Simulation summary

| Compound | Space group | Functional | Cell volume per atom [Å³ per atom] |
|---|---|---|---|
| orthorhombic ordered Sn0.5Ge0.125Si0.375 | Pmm2, no. 25 | PET-OMat-S (machine-learned potential) | 28.3 |